Computed values

[LDA] PbTiO₃ in its perovskite form, (001)-oriented film under +3% biaxial strain, Amm2 phase, pseudocubic axes with a ≤ b (remark: not checked against measurements; functionals give different space groups; the cell is polar, so this may be a frozen ferroelectric's response): ionic polarization P_ion (nominal charges) = 54.3 μC cm⁻²